First-principles data

Task: estimate the DFT (r2SCAN) result for Se-doped InAs (F-43m, 6.6×10²⁰ cm⁻³, 3.7% of As sites substituted) (ordered neutral dopants, r2SCAN+rVV10 lattice parameters of the pristine host, spin-orbit coupling neglected) (remark: not checked against measurements).
Answer: impurity potential seen by electrons 1.21 eV from EC at a crystal momentum transfer of 0.60 Å⁻¹ (rms matrix element × V_cell) 76 eV Å³

Q: What does optB88-vdW//rev-vdW-DF2 give for an overlayer of NO on Si-terminated HfSi(210) (b < c < a setting) (in-plane cell area 1.07 nm²) (remark: not checked against measurements; at best metastable in rev-vdW-DF2)?
A: The mean adsorption energy (per adsorbate, negative for favorable adsorption) at a surface density of 7.5 nm⁻² is -2.69 eV.

Q: What does r2SCAN+rVV10 give for the reaction SiF4(g) → SiF3* + F* (dissociative adsorption) at the two atoms of one dimer (bare Si and bare Si) on H-terminated Si(001)-2×1 (except at the reaction site) (in-plane supercell area of 2.36 nm²)?
A: The length of the new Si-Si bond in the product is 2.32 Å and the final length of the F-Si bond formed in the reaction is 1.61 Å.

Task: estimate the r2SCAN+rVV10 result for atomic H adsorbed on Ge(100)-(2×1), with one SH and one H on each dimer, and every SH on the same side of the row (at an adsorbate coverage of 0.78 per square nanometre) (remark: a bond of the surface opens).
Answer: surface distortion energy 1.61 eV, interaction energy of adsorbate and substrate frozen in their adsorbed geometries -3.14 eV, dispersion component of the adsorption energy from the nonlocal correlation functional -0.05 eV, adsorption ΔZPE 0.20 eV and ω_max of the adsorbate (harmonic) 2045 cm⁻¹

Q: What does harmonic transition-state theory on RPBE//rev-vdW-DF2 give for the reaction Mo(N(CH3)2)4* → Mo(N(CH3)2)3* + N(CH3)2* on Si-terminated hexagonal MoSi2(10-11) (remark: the saddle has no imaginary mode on a rigid slab; further bonds break past the saddle; the reactant is unbound in this method, so this means little)?
A: The log₁₀ of the forward rate constant kf (s⁻¹) at 200 °C is 12.9, the log₁₀ of the forward rate constant kf (s⁻¹) at 300 °C is 12.9 and the log₁₀ of the forward rate constant kf (s⁻¹) at 400 °C is 12.9.

Q: What does r2SCAN-D4/SMD//B3LYP-D4 give for the aqueous oxidation of the Si-Si bond of Si(OH)3-SiH2BH3⁻ (a cluster model of boron-doped silicon) by peracetic acid (concerted oxidation with 3 additional explicit waters, etchant concentration 1 mol L⁻¹) (remark: this method missed its lab check; the change with temperature is unreliable)?
A: The log10(k_Eyring/s⁻¹) per bond at 80 °C with 1 mol/L etchant is 4.9.

Task: estimate the r2SCAN-D4//ωB97X-D3(BJ) result for gaseous Mo(iPrCp)2H (name: hydridobis(isopropylcyclopentadienyl)molybdenum) (remark: not checked against measurements; a ground state's spin is unsure).
Answer: adiabatic ionization energy (rearranged cation) 5.77 eV

Q: What does LDA on r2SCAN geometries give for the intrinsic stacking fault (ISF) on (111) in aluminum (Al) [Fm-3m]?
A: The planar fault energy is 135 mJ/m².

Task: estimate the DFT (r2SCAN) result for calcium-doped HfO2 in the polar Pca2_1 phase, Ca on 3.12% of cation sites with compensating V_O on 1.56% of O sites ((001) epitaxial film, biaxial strain of +2%, alloy modelled by one Hf31CaO63 SQS, spatially uniform switching via a tetragonal structure) (remark: not checked against measurements; the tetragonal structure is no minimum here, so the path may pass by others).
Answer: energy offset of the reversed-polarization state from the starting state, without dopant migration 12.1 meV per formula unit and half the switched polarization along c 40.0 μC cm⁻²

Task: estimate the HSE06-D3(BJ) on r2SCAN+rVV10 geometries result for a 4-layer stack of BN in Ab Ba Ab Ba stacking (sites lettered from the bottom, anions in capitals) (remark: not checked against measurements).
Answer: dipole potential step (upper vacuum relative to lower vacuum) 0.0 mV and vertical electric polarisation P_2D (upwards taken as positive) 0.000 pC/m

Task: estimate the LDA on r2SCAN+rVV10 geometries result for an isolated GaN(11-20) slab of 10 cation planes built from the P6_3mc wurtzite phase (29 Å² surface cell, 1 HF added to each of the top and bottom faces) (remark: not checked against measurements).
Answer: specific surface energy (mean of both faces, relative to the crystal and free HF at 0 K) 0.62 J m⁻², total energy minus the energies of bulk wurtzite (B4, P63mc) and isolated HF at 0 K 111.7 meV per cation and energy of adsorption on the initially bare film, per HF (negative when energetically favoured) -2.528 eV

Q: What does optB88-vdW//PBE0-D3(BJ) give for the gas-phase reaction Al(dmap)Cl2 → AlCl2 + dmap (dmap: 1-dimethylamino-2-propoxide) (remark: not checked against measurements)?
A: The 298 K enthalpy of reaction is 527.1 kJ mol⁻¹.

Q: What does HSE06 ΔSCF on r2SCAN+rVV10 geometries give for a C atom (bonded to O and 3 C; one of 4 alike) of gaseous tetrakis(tert-butoxo)tin (Sn(OtBu)4) (single molecule in vacuum)?
A: The C 1s binding energy (referenced to the vacuum level, calibrated to one measured line) is 291.82 eV and the C 1s CLS relative to C coordinated to 4 H in an isolated CH4 molecule is 0.98 eV.

Task: estimate the ωB97M-V//PBE0-D3(BJ) result for the gas-phase reaction AlH2(NHMe) → AlH3 + HN=CH2 (remark: not checked against measurements).
Answer: molar enthalpy of reaction, Δ_rH_m, at 298 K 205.4 kJ mol⁻¹, free energy change ΔG for the reaction at 298 K, 1 bar 163 kJ mol⁻¹, free energy change ΔG for the reaction at 500 K, 1 bar 134 kJ mol⁻¹ and free energy change ΔG for the reaction at 700 K, 1 bar 106 kJ mol⁻¹

Q: What does DD-RSH-CAM give for Ta incorporated on the Hf sublattice in monoclinic hafnia [P2_1/c] (remark: a further charge may be stable; this method missed its lab check)?
A: The highest stable defect charge state is 1 e.

Q: What does scalar-relativistic CCSD(T) give for the helium–tungsten neutral-atom pair in isolation (pair energy minus the sum of the isolated-atom energies, lowest state found) (remark: not checked against measurements)?
A: The interaction energy ΔE_int at 0.35 Å is 671.1 eV, the interaction energy ΔE_int at 0.4 Å is 474.6 eV, the interaction energy ΔE_int at 0.45 Å is 342.5 eV and the interaction energy ΔE_int at 0.5 Å is 251.2 eV.

Task: estimate the harmonic transition-state theory on r2SCAN+rVV10//rev-vdW-DF2 result for surface decomposition of CH2CH* to C2H2* + H* on the Al termination of RuAl(100) (remark: the same calculation in rev-vdW-DF2 missed its lab check on barriers).
Answer: log₁₀ of the forward rate constant kf (s⁻¹) at 200 °C -0.2, log₁₀ of the forward rate constant kf (s⁻¹) at 300 °C 1.8, log₁₀ of the forward rate constant kf (s⁻¹) at 400 °C 3.3 and common logarithm of the rate constant of the back reaction in s⁻¹ per site, at 300 °C and unit coverages 7.3

Task: estimate the PBE0-D3(BJ)//ωB97X-D3(BJ) result for the dissociative attachment process e + InCl2(AsH3) → Cl⁻ + InCl(AsH3) in the gas phase (remark: not checked against measurements).
Answer: thermochemical reaction threshold ΔE(0 K) -1.39 eV

Task: estimate the transition-state theory on rev-vdW-DF2//r2SCAN+rVV10 (no better than guessing on published processes) result for the initial uptake of bis(2,4-dimethylpentadienyl)ruthenium after the inhibitor bis(dimethylamino)dimethylsilane (100 Pa; a full layer wherever it stays) on pristine Ru(0001) against a methylated amorphous SiO2 model of SiOCH bearing 2.8 Si-CH3 and 1.4 OH groups per nm² (precursor partial pressure 10 Pa) (remark: this method missed its lab check on sticking probabilities; first steps on ideal surfaces, not a film's selectivity; one patch of a glass that a learned potential made; the slab may have a lower form; this approach missed its lab check on selectivity; uptake on Ru(0001) may be too high; uptake on SiOCH is rough).
Answer: log10 of the Ru(0001)/SiOCH uptake rate ratio at 150 °C 10.1, log10 of the Ru(0001)/SiOCH uptake rate ratio at 250 °C 7.8 and log10 of the Ru(0001)/SiOCH uptake rate ratio at 350 °C 6.2

Task: estimate the ωB97M-V//r2SCAN+rVV10 result for the reaction AlH2* + F* → Al vacancy + AlH2F(g) at a top Al atom (originally bonded to 3 O and 3 F) on fluorinated α-Al2O3 (0001) surface with an F coverage of 15.3 nm⁻² (surface area of 1.37 nm² per cell) (remark: not checked against measurements).
Answer: E_des(etch product) 3.70 eV

Q: What does HSE06 on r2SCAN+rVV10 geometries give for an isolated slab with 6 metal-atom layers built from bulk P21/c Hf0.5Zr0.5O2 in the (001) orientation (clean slab, biaxial strain ε = -1.5%, Hf planes alternating with Zr planes) (remark: not checked against measurements)?
A: The specific surface energy (mean of both faces, relative to the equally strained crystal) is 1.48 J m⁻², the excess energy over the strain-free bulk monoclinic polymorph (P21/c) is 414.8 meV per cation, the energy of the bulk counterpart under the same strain above the strain-free bulk P21/c phase is 18.3 meV per cation and the magnitude of the vacuum-level offset between the two faces is 0.11 eV.

Task: estimate the r2SCAN+rVV10 result for an isolated Mo adatom on Mo(110) with 0.25 ML of In substituted into the surface layer (remark: the added element's arrangement is assumed).
Answer: shortest interatomic distance to Mo at the top of the lowest hopping barrier 2.24 Å, adatom height at the transition state of the easiest hop, relative to the clean surface's outermost atom 1.49 Å, QTAIM (Bader) charge at the saddle point of the lowest-barrier hop 0.13 e and adatom spin moment magnitude (Hirshfeld) at the lowest-barrier hopping saddle point 2.72 μ_B

Q: What does ωB97M-V/SMD//B3LYP-D4 with 12 explicit outer waters give for aqueous [Ba(NH3)(OH)(H2O)5]⁺ (capped octahedral, singlet)?
A: The net intrinsic atomic orbital charge of the outer-sphere water molecules is 0.09 e.

Q: What does optB88-vdW on rev-vdW-DF2 geometries give for an ordered monolayer of the phosphonic acid C12H27O3P (R-PO(OH)2 → RPO3H* + H*, R = dodecyl, H* on a surface anion) on bare wurtzite ZnO(10-10) (packing density 2.98 molecules/nm², 1 per supercell) (remark: this kind of calculation missed its lab check; such changes were mostly too negative; protons moved, so the layer isn't quite the equation's product)?
A: The ΔΦ (vacuum level shift, no band bending) is 0.20 eV.